1. α-Ga2O3 (R-3c), -1.5% uniaxial strain along [1-100]: GFN1-xTB (tight binding) energy relative to the unstrained cell 1.028 meV/atom, uniaxial stress, positive in tension -2.237 GPa